Task: estimate the r2SCAN+rVV10 result for SiMe3Cl adsorbed on bare θ-TaN(0001), ending in Ta (coverage 1.12 per nm², reacted: split into SiC2H6 (on Ta), CH3 (on Ta) and Cl (on Ta), 1 Si-C and 1 Si-Cl bonds opened) (remark: this method missed its lab check; the surface is metastable, as it has a lower form; other products may be lower).
Answer: reactive chemisorption energy, gas-phase reference (negative = exothermic) -3.77 eV

Task: estimate the rev-vdW-DF2//r2SCAN+rVV10 result for RuO4 adsorbed on a full inhibitor layer of thiophene (bound by thiophene → C4H4S*; 2.5 per nm²), less one molecule per cell, on clean (0001) facet of Ru (surface cell area 1.57 nm²) (remark: not checked against measurements).
Answer: adsorption energy for molecular (undissociated) adsorption, negative if favorable -3.32 eV

Q: What does TASK on r2SCAN geometries give for the coherent twin boundary with (111) as the twin plane in Si (elemental silicon) (space group Fd-3m) (in-plane biaxial strain of +2% (positive = tensile), periodic array with 34 Å spacing) (remark: not checked against measurements; a shift away from the gap comes only from the repetition)?
A: The calculated BGN is -0.027 eV, the VBM shift relative to the perfect crystal is -0.006 eV and the ΔE_c relative to the perfect crystal (positive = higher in energy) is 0.021 eV.

Task: estimate the ωB97M-V//ωB97X-D3(BJ) result for gaseous Ga(OEt) (name: ethoxogallium).
Answer: energy change on structural relaxation of the cation after vertical ionization -0.30 eV

Q: What does r2SCAN-D4/SMD//B3LYP-D4 give for H₂SO₄-mediated Si–O bond hydrolysis in Si(OH)₂F–OSiH₃ (SiO₂ cluster model) in water (1 M pre-complexed etchant, +3 explicit H2O, associative route) (remark: this method missed its lab check; in ωB97M-V/SMD it lies below a neighboring minimum, so is no barrier from that side)?
A: The ΔG‡ for H transfer via TS3 measured from the separated reactants at 25 °C is 46.8 kJ mol⁻¹.

Q: What does rev-vdW-DF2 give for an ordered monolayer of the carboxylic acid C19H38O2 (R-COOH → RCOO* + ½ H2, R = octadecyl) on clean Ta(110) single-crystal surface (coverage 4.35 molecules nm⁻², 1 per surface cell) (remark: not checked against measurements)?
A: The work function Φ of the uncoated substrate is 5.04 eV.

Task: estimate the transition-state theory on rev-vdW-DF2//r2SCAN+rVV10 (no better than guessing on published processes) result for the initial uptake of bis(ethylcyclopentadienyl)ruthenium after the inhibitor acetylacetone (enol) (100 Pa; a layer with a one-molecule gap in each cell wherever it stays) on bare Co(0001) versus methylated amorphous SiO2 (a model of SiOCH), with 2.8 Si-CH3 and 1.4 OH per nm² (precursor at 10 Pa) (remark: this method missed its lab check on sticking probabilities; first steps on ideal surfaces, not a film's selectivity; one patch of a glass that a learned potential made; the limits are for a further step that takes 1 s or no time; the slab may have a lower form; this approach missed its lab check on selectivity; uptake on Co(0001) may be too high; uptake on SiOCH may be too high).
Answer: lower limit of log_10[R_uptake(Co(0001))/R_uptake(SiOCH)] at 150 °C 15.4 and log10(uptake rate on Co(0001) / uptake rate on SiOCH) at 150 °C, upper limit 18.3

Task: estimate the r2SCAN+rVV10 result for oxygen-deficient Nd-doped rutile TiO₂ (2 Ti-site Nd and 1 O vacancy in 12 f.u.) (energetically most favorable arrangement found, stress-free (P1), referred to the ideal rutile cell with a ≤ b) (remark: this method missed its lab check; the rutile cell is partly reconstructed; the rutile cell can't hold a distortion that may lower it; the cell is polar, so this may be a frozen ferroelectric's response; undoped rutile TiO2 comes out much too soft).
Answer: soft-mode frequency ω_s in the a direction 188 1/cm, soft-mode frequency (E ∥ b) 65 1/cm, ω_soft (E ∥ c) 357 1/cm, fractional soft-mode contribution to ε_ion along a 0.24, soft-mode fraction of the ionic dielectric constant along b 0.09 and c-axis soft-mode contribution normalized to the c-axis ionic dielectric constant 0.11

Task: estimate the r2SCAN-D4//ωB97X-D3(BJ) result for the gas-phase dissociative ionization e⁻ + Ir(acac)(CO) → Ir(CO) + acac⁺ (rearranged) + 2 e⁻ (acac: acetylacetonato) (remark: not checked against measurements).
Answer: 0 K thermochemical threshold energy 12.15 eV

Task: estimate the r2SCAN+rVV10 result for one W atom on free-standing pristine graphene, at 6% biaxial tension (where it lands).
Answer: net Bader charge of W 1.53 e, Hirshfeld-partitioned spin magnetization on W 0.30 μB, net spin magnetization 0 μB and shortest W-C distance 1.95 Å

Q: What does a mean-field microkinetic model on r2SCAN+rVV10//rev-vdW-DF2 (worse than guessing on published processes) give for thermal atomic layer deposition of Rh on Rh(211) using [RhCl(PF₃)₂]2 and NH₃ (doses: 10 Pa for 2 s then 100 Pa for 10 s, with 5 s purges) (remark: this model missed its lab check; every site acts as a step edge in the model; the slab's lower magnetic state isn't used; self-limited growth; growth may be false, as it's under a layer whose volatility is assumed)?
A: The net Rh loading per cycle at T = 100 °C is 5.6 atoms/nm².

Q: What does PBEsol at r2SCAN's lattice give for P on Si's site next to interstitial O in 4H-SiC (space group P63mc) (4H polytype, charge +1, C1 symmetry) (remark: the defect has a further local mode, which wasn't calculated)?
A: The bond length r(O–C) in the defect centre is 1.393 Å and the average P–C bond length over 4 bonds to the defect P is 1.801 Å.

Q: What does r2SCAN+rVV10 give for HfCl₄ adsorption on clean P4_2/mnm TiO₂(110) (coverage 0.87 per nm², reacted: split into HfCl3 (on O and Ti) and Cl (on Ti), 1 Hf-Cl bond opened) (remark: not checked against measurements; depends on the slab's thickness; other products may be lower)?
A: The reactive chemisorption energy, gas-phase reference (negative = exothermic) is -3.15 eV.

Q: What does ωB97X-D3(BJ) give for gaseous Rh(C2H5)(CO)2?
A: The μ is 2.65 D.

Task: estimate the PBEsol result for Si diffusion along the Σ5 (310)[001] symmetric tilt grain boundary in fcc Cu (remark: the same calculation in r2SCAN missed its lab check).
Answer: E_seg relative to the most stable bulk Cu site (negative = bound) -0.34 eV

Task: estimate the HSE06 on r2SCAN geometries result for an O atom (of a hydroxyl; neighbours Ga at 1.87 Å (which has 4 O), In at 2.22 Å (6 O); H at 0.980 Å; 0.98 Å from the defect) at interstitial H (charge +1; as a hydroxyl; nearest metals Ga at 2.4 Å, In at 2.7 Å, Ga at 2.8 Å, Zn at 2.9 Å and Ga at 2.9 Å) in amorphous InGaZnO4 of low density (5.53 g/cm³) (remark: such values missed their lab check; a learned potential made the glass).
Answer: ¹⁷O C_Q -5.85 MHz and electric-field-gradient (EFG) asymmetry η 0.67

Task: estimate the r²SCAN result for an O atom (bonded to 2 In, 1 Ga and 1 Zn at 1.82 to 2.45 Å) in a-InGaZnO (In:Ga:Zn = 5:1:6) (pristine, quenched model 4) (remark: such values missed their lab check; a learned potential made the glass).
Answer: ¹⁷O C_Q 4.04 MHz and electric-field-gradient (EFG) asymmetry η 0.29

Task: estimate the HSE06 result for a Fe interstitial defect in MgO (magnesium monoxide) (charge state +2, 4 unpaired electrons).
Answer: Fe–O interatomic distance (2 closest O neighbours) 1.80 Å, Fe–O bond-stretching force constant (2 nearest O neighbours) 20.1 eV/Å², Fe–O distance (3rd to 4th nearest O atoms) 2.03 Å, k_stretch(Fe–O) for the 3rd–4th nearest O 7.0 eV/Å², Fe–Mg interatomic distance (2 closest Mg neighbours) 2.19 Å and Fe–Mg bond-stretching force constant (2 nearest Mg neighbours) 11.6 eV/Å²

Task: estimate the PBE0-D3(BJ)//ωB97X-D3(BJ) result for the gas-phase dissociative electron attachment e⁻ + CrF2 → CrF⁻ + F (remark: not checked against measurements).
Answer: 0 K thermochemical threshold energy 4.25 eV

Q: What does PBEsol ΔSCF on HSE06 geometries give for a Si atom (bonded to 1 H at 1.46 Å and 3 O at 1.60 to 1.64 Å; bonded to the added H; 1.0 Å into the amorphous SiO2 from the interface) at interstitial H (charge -1; 2.3 Å into the amorphous SiO2 from the interface) in a stack of non-crystalline HfO₂ layer over a non-crystalline SiO₂ underlayer (remark: atoms' shifts narrowly missed their lab check; one small model of the interface; the frozen core made Si's shifts 12% too large in test molecules)?
A: The XPS binding-energy shift of Si 2p from the same atom's defect-free value is -1.29 eV, the initial-state contribution to the Si 2p core-level shift relative to the same atom without the defect is -1.24 eV and the screening part of the defect-induced Si 2p core-level shift (same atom, with vs. without the defect) is -0.05 eV.

Q: What does rev-vdW-DF2 on r2SCAN+rVV10 geometries give for the reaction Si-N + NH3 → Si-NH2 + H-N of one molecule with one Si-N bond in Hf₂Si₂O₅N₂ with an amorphous structure (N bound to 3 Si is displaced from Si with 2 O and 2 N ligands, at a single representative 1.7 Å bond forming Si–N–Si angles of 122° and 123°) (remark: barely checked against measurements; a learned potential made the glass; probably about 0.2 eV too low, to judge by coupled cluster on molecules; the search is unsure in glasses with a metal; the attacked bond doesn't fully break; a higher saddle may lie on the way)?
A: The TS energy (relative to the isolated molecule and bare glass) is 2.06 eV.

Task: estimate the r2SCAN ΔSCF on r2SCAN+rVV10 geometries result for a C atom (in C10H9ClHf; bonded to H, 2 C and Hf; one of 7 alike) of reacted HfCp2Cl2 (split into C10H9ClHf (on Mo), H (on Mo) and Cl (on Mo)) on uncovered (110) face of molybdenum (θ = 0.89 nm⁻²) (remark: not checked against measurements; other products may be lower).
Answer: core-level C 1s binding-energy shift (relative to C bonded to H, 2 C and Hf in gaseous HfCp2Cl2, after adding the adsorbate-free surface's work function) -0.90 eV, initial-state part of the C 1s shift (relative to C bonded to H, 2 C and Hf in gaseous HfCp2Cl2, after adding the adsorbate-free surface's work function) 1.25 eV and final-state (screening) part of the C 1s shift (relative to C bonded to H, 2 C and Hf in gaseous HfCp2Cl2, after adding the adsorbate-free surface's work function) -2.15 eV

Task: estimate the r2SCAN + a Boltzmann size-effect model result for Heusler Cu2HfAl (space group Fm-3m) ((001) top surface, current in that plane and perpendicular to [110], single crystal with fully diffuse surfaces) (remark: not checked against measurements; its bulk resistivity comes from a calculation that missed its lab check).
Answer: ρ(295 K) of a square wire, w = h = 5 nm 39.0 uOhm cm, ρ(295 K) of a square wire, w = h = 10 nm 25.1 uOhm cm and ρ(295 K) of a square wire, w = h = 20 nm 18.5 uOhm cm

Task: estimate the r2SCAN+rVV10 result for the reaction Si-H + HF → Si-F + H2 of one molecule with one Si-H bond in amorphous SiCN:H with a hydrogen content of 39 at.% (simulation cell Si₃₆N₂₂C₂₈H₅₄) (at one 1.5 Å bond picked for a low transition state, with the attacked Si bonded to 1 H, 2 N and 1 C, and the leaving H to 1 Si, at the transition state) (remark: the glass is a bond-switching model; the highest of 2 saddles).
Answer: q_Bader(attacked Si) 2.85 e, atoms-in-molecules (AIM) net charge of the leaving hydrogen -0.10 e, Bader charge of the fluorine from the molecule -0.82 e and q_Bader(transferred H) 0.08 e

Task: estimate the DD-r2SCAN result for a substitutional Cr impurity at the Hf site in HfZrO₄ (hafnium zirconate) (space group Pc) (ordered phase of the alloy, minimum-energy defect configuration at each q) (remark: not checked against measurements).
Answer: (2−/−) charge transition level above the VBM 4.68 eV, pressure coefficient of the (-1/-2) charge transition level with respect to the valence band edge 27 meV/GPa and pressure coefficient of the energy separation from the (-1/-2) level up to the CBM -13 meV/GPa

Q: What does r²SCAN give for an interstitial O2 molecule in amorphous In-Ga-Zn oxide (In:Ga:Zn = 2:1:3) (at a site beside a void where it rests at charge 0 as a triplet O2 molecule, with O bonded to Zn at 2.39 Å, and O bonded to Zn at 2.20 Å, Zn at 2.35 Å) (remark: a learned potential made the glass; not checked against measurements, and a related check on crystals missed; one site in one model)?
A: The correlation energy U including structural relaxation is -0.19 eV.

Task: estimate the ωB97M-V//ωB97X-D3(BJ) result for gaseous CoS⁺ (cation of: cobalt monosulfide).
Answer: ground-state multiplicity 5

Task: estimate the PBE0-D3(BJ) result for the gas-phase reaction ZnEt2(CO) → ZnEt2 + CO (remark: not checked against measurements; a ligand is only loosely held).
Answer: BDE at 298 K 7.0 kJ mol⁻¹ and reaction entropy at 298 K and 1 bar 105 J/(mol K)

Task: estimate the HSE06+rVV10 on r2SCAN+rVV10 geometries result for single Sc atom on freestanding 1T-ZrS₂ monolayer with one S vacancy in the top S layer (remark: the same calculation in r2SCAN+rVV10 missed its lab check).
Answer: −ΔE_ads at the most stable site, relative to the free atom 4.65 eV and energy at the most stable site relative to an adatom on the pristine sheet -0.30 eV

Task: estimate the RPBE + transition-state theory with r2SCAN vibrations result for intermetallic Ni₅Al₃ (space group Cmmm) (0.2 atomic percent excess aluminum, in the setting with a shorter than b) (remark: the same calculation in r2SCAN missed its lab check on diffusion in compounds; a lower path may exist).
Answer: activation energy for net-transport (non-tracer) diffusion of Ni along the c axis at 300 °C 2.46 eV, lg D of Ni parallel to c at 100 °C, mass-transport diffusivity rather than tracer diffusivity, D in cm² s⁻¹ -35.1, lg D of Ni parallel to c at 300 °C, mass-transport diffusivity rather than tracer diffusivity, D in cm² s⁻¹ -23.5 and lg D of Ni parallel to c at 400 °C, mass-transport diffusivity rather than tracer diffusivity, D in cm² s⁻¹ -20.3

Q: What does r2SCAN+rVV10 give for one Ar atom on free-standing monolayer 1H-MoS2 with one Mo vacancy (at the transition state for permeation)?
A: The out-of-plane distance from the sheet's midplane is 0.01 Å, the lateral distance from the defect center is 0.00 Å, the net Bader charge of argon is -0.09 e, the shortest distance between the guest Ar and the S atoms of the sheet is 2.87 Å, the shortest distance between the guest Ar and the Mo atoms of the sheet is 3.30 Å and the pore expansion (mean in-plane displacement of the nearest atoms away from the guest) is 0.27 Å.

Q: What does rev-vdW-DF2 give for MoF6 adsorbed on Si-terminated Mo5Si3(110) (remark: this method missed its lab check on binding energies)?
A: The free energy of adsorption with harmonic vibrational contributions at 200 °C and 10 Pa is -0.39 eV, the free energy of adsorption with harmonic vibrational contributions at 300 °C and 10 Pa is -0.17 eV and the free energy of adsorption with harmonic vibrational contributions at 400 °C and 10 Pa is 0.06 eV.